When Zn₃MgSe₂STe in #8 is calculated with PET-MAD-S 1.6 (machine-learned potential), the formation energy is -0.94 eV/atom.

When Ti2GeSSe5 in P3m1 is calculated with r²SCAN+rVV10, the formation energy is -0.96 eV/atom.